Simulation summary

compound & space group & case & functional & remark & result \\
\hline
MgZnSc2Al2O8 & Imm2 & - & GGA-PBEsol & - & D$_{calc}$ 4.019 g/cm3; mean distance to the closest neighbouring atom 1.959 Å; a-axis lattice constant 5.853 Å; b-axis length 6.058 Å; c-axis lattice parameter 8.427 Å; mean bond length at the Al site for 6-fold coordination 1.950 Å \\
NiCu5 & C2/m & (100) surface, 4.1 Å film & r²SCAN & - & mean distance to the closest neighbouring atom 2.441 Å; z$_{max}$ − z$_{min}$ of the slab's atomic positions 2.124 Å; minimum atomic pair distance r$_{min}$ 2.423 Å \\
monoclinic MoSeTe & P2$_1$/m & two-dimensional crystal, 1 layer & PBE+D3(BJ) & - & mean distance to the closest neighbouring atom 2.605 Å; z$_{max}$ − z$_{min}$ of the atomic positions 3.736 Å; a-axis lattice constant 3.228 Å; b-axis length 6.287 Å \\
rhombohedral CSSiZn & R3m & two-dimensional crystal, 1 layer & PBE+D3(BJ) & - & N(E) within ~0.2 eV of E$_F$ 0.262 states/eV per atom \\
Na3As-type rubidium arsenide & P6$_3$/mmc & (0001) slab, 10.9 Å film & WC & - & CBM depth below vacuum 0.71 eV \\
InSbSe$_2$Te & - & two-dimensional crystal & HSE & doubtful & E$_{vac}$ − E$_{VBM}$ 5.33 eV \\
triclinic Al$_3$As$_3$Ga$_2$Sb$_2$ & P1 & neutral aluminum-on-gallium antisite (next to 4 As), 30-atom cell & r²SCAN0 & - & calculated largest eigenvalue gap in the neighborhood of the Fermi level 2.122 eV; calculated occupied-unoccupied gap 2.122 eV \\
triclinic AlGa$_2$In$_2$N$_6$Sc & P1 & - & DFT-LDA & - & enthalpy of formation -0.92 eV atom⁻¹ \\
tetragonal Co$_2$Si$_2$Zr & I4/mmm & neutral missing cobalt atom, 25-atom cell & GGA-PBEsol & - & mean outward NN displacement Δr around the defect -0.251 Å; maximum atomic displacement in the host lattice 0.252 Å \\
rhombohedral Bi$_2$GeTe$_4$ & R-3m & two-dimensional crystal, 1 layer & rVV10 & - & enthalpy of formation -0.13 eV atom⁻¹ \\
TaNb2N3 & P-6m2 & (11-20) surface, 8.8 Å film & r²SCAN & - & surface energy σ 3.29 J/m^2 \\
orthorhombic AsGaInSb & Pmm2 & (010) slab, 11.0 Å film & GGA-PBE & - & E$_{vac}$ − E$_{VBM}$ 4.42 eV \\